Calculated properties

[harmonic transition-state theory on rev-vdW-DF2] the reaction CHCHCCHCH* → CHCHC* + C2H2* on Mo(110) (remark: this method missed its lab check on barriers): log10(k1/s⁻¹), forward step, T = 200 °C = 7.0, log10(k1/s⁻¹), forward step, T = 300 °C = 8.1, log10(k1/s⁻¹), forward step, T = 400 °C = 8.9, log10 of the reverse rate constant in s⁻¹ at 300 °C, per site at unit coverages = 1.0
[ωB97X-D3(BJ)] gaseous GeHBr, name: bromogermylene: Hirshfeld partial charge on germanium = 0.28 e, Hirshfeld partial charge on hydrogen = -0.10 e, Hirshfeld partial charge on bromine = -0.18 e
[r2SCAN] wurtzite Al0.75Sc0.25N co-doped with Zn (8.33% of cation sites) and Hf (8.33% of cation sites), zero stress, single Al28Sc12Hf4Zn4N48 SQS, monodomain state (remark: the same calculation in r2SCAN+rVV10 missed its lab check): piezoelectric strain constant d33 = 21.5 pm/V, piezoelectric strain constant d31 = -7.9 pm/V, piezoelectric strain constant d15 = -2.7 pm/V, substrate-clamped piezoelectric response d33,f along c = 11.71 pm/V
[LDA] SrHfO3 perovskite with 1 Ca on Hf sites and 1 oxygen vacancy per 8 f.u., most favorable arrangement found, cell and ions relaxed, space group P1, referred to pseudo-cubic axes a ≤ b ≤ c (remark: the same calculation in r2SCAN+rVV10 missed its lab check; the cell is polar, so this may be a frozen ferroelectric's response): ω_soft (E ∥ a) = 40 cm^-1, soft-mode frequency along the b axis = 52 cm^-1, soft-mode frequency along the c axis = 199 cm^-1, Δε_soft/ε_ion along a = 0.28, relative contribution of the soft mode to the lattice dielectric constant along b = 0.08, Δε_soft/ε_ion along c = 0.17
[r2SCAN on PBEsol geometries] RhAl (Pm-3m), H atoms dispersed at random in the lattice interstices, 11.8 defects per 100 lattice sites: approximate relative contribution of rhodium to the PDOS at EF = 95 %, approximate relative contribution of aluminum to the PDOS at EF = 5 %, approximate relative contribution of hydrogen to the PDOS at EF = 0.0 %
[transition-state theory on ωB97M-V//r2SCAN+rVV10] methylated amorphous SiO2 (a model of SiOCH), with 2.8 Si-CH3 and 1.4 OH per nm², BCl3 adsorbed, 1.45 nm² cell, gas at 10 Pa (remark: not checked against measurements; one patch of a glass that a learned potential made; the slab may have a lower form): log10 of the equilibrium fractional coverage by the intact molecule at 250 °C, ignoring reactions = -8.5
[r2SCAN] Si3Ge (P-4m2) with In on 2.08% of the Si sites (7.5×10²⁰ cm⁻³), ordered alloy, periodic array of neutral dopants, site beside 2 Si and 2 Ge, at the undoped r2SCAN lattice, site symmetry mm2, no spin-orbit coupling (remark: the same calculation in HSE06 missed its lab check; another form is close in energy, and other methods may prefer it): optical effective mass of holes m*_opt = 0.360 mₑ, unscreened Drude plasma energy = 1.70 eV
[HSE06 on r2SCAN+rVV10 geometries] zinc-blende-type GaN alloyed with Zn and Hf at cation fractions of 25% and 25%, respectively, unstressed, disorder represented by a single Ga24Zn12Hf12N48 quasirandom cell (remark: not checked against measurements): ΔE_VBM with respect to the wurtzite phase (aligned at anion sites) = -0.07 eV, conduction-band offset relative to the wurtzite phase, aligned at the anions = -0.20 eV
[ωB97M-V//r2SCAN+rVV10] CO2 on an a-Si3N4 slab with 4.3 NH2 and 4.3 NH per nm², coverage 0.86 per nm², reacted: CH2NO2 (with NH2 from the surface, on Si) (remark: not checked against measurements; one small patch, and a learned potential made the glass; the surface is metastable, as it has a lower form; other products may be lower): reaction energy for chemisorption from the gas, with reaction at the surface (negative = exothermic) = -0.78 eV
[CCSD(T)//ωB97X-D3(BJ)] the gas-phase dissociative ionization e⁻ + AuCl(N2) → Au(N2) + Cl⁺ + 2 e⁻ (remark: not checked against measurements; a ligand is only loosely held, with no true bond): 0 K thermochemical limit for the reaction = 16.94 eV
[r2SCAN+rVV10] a 5-atom Pt cluster on Cu(100), lowest heaped or upright form: minimum Pt–Pt distance within the cluster = 2.54 angstrom, closest contact with a surface Cu atom = 2.43 angstrom, overall charge state of the cluster from Bader charge analysis = -1.53 e, net Hirshfeld spin moment of the cluster = 0.0 μ_B, cluster–support adhesion energy, E_adh (gas-phase cluster fixed in the adsorbed geometry as reference, positive for binding) = 13.78 eV
[rev-vdW-DF2] adsorbed layer of F atoms on Si-terminated C54-TiSi2(111), slab cell with a surface area of 1.36 nm² (remark: not checked against measurements): E_f per adsorbate at 0.7 nm⁻² (average, referenced to F2(g)) = -3.84 eV
[PBEsol] Ru (P6_3/mmc), step running along [1-210] that results from misorientation towards (10-10) on the (10-11) surface, 10-fold coordinated Ru atom (cutoff 3.15 Å) on the unreconstructed (20-21) vicinal surface, monolayer-high steps, 8.5 Å wide terraces with closely spaced top two planes, edge termination second lowest in PBEsol energy, with 6-fold coordinated Ru as its least coordinated atom: atomic shift from the bulk-truncated position perpendicular to the vicinal plane (positive toward the vacuum) = 0.02 angstrom, average relative bond-length change Δd/d_bulk = -0.5 %, occupied d-band center relative to the Fermi level = -2.97 eV
[LAK on r2SCAN geometries] amorphous InGaZnO4 of low density (5.24 g/cm³), Ga atom (neighbours O at 1.84, 1.87, 1.92, 2.07 and 2.09 Å; nearest metal Ga at 3.08 Å; 2.52 Å from the defect) at interstitial H (charge +1; as a hydroxyl; nearest metals Ga at 2.4 Å, Ga at 2.5 Å, Ga at 2.5 Å, Ga at 2.6 Å and Zn at 2.8 Å) (remark: such values missed their lab check; a learned potential made the glass): C_Q(⁷¹Ga) = -19.4 MHz, ηQ = 0.86
[ωB97M-V//ωB97X-D3(BJ)] gas-phase dissociative ionization e⁻ + Mo(CO)3(CNMe) → Mo(CO)3⁺ + CNMe + 2 e⁻, CNMe: methyl isocyanide (remark: not checked against measurements; far from the other functionals): 0 K thermochemical limit for the reaction = 9.37 eV
[ωB97M-V/SMD//B3LYP-D4 with 12 explicit outer waters] the aqueous equilibrium [Si(C2H3O2)(OH)4]⁻ ⇌ [SiO2(C2H3O2)(OH)]²⁻ + H2O + H⁺, ligand, in any protonation state: acetate (remark: this method missed its lab check; the method's mean absolute error on like measurements is 1.6 log units): acid dissociation exponent at 25 °C = 10.8, standard reaction Gibbs energy at 25 °C = 61.9 kJ mol⁻¹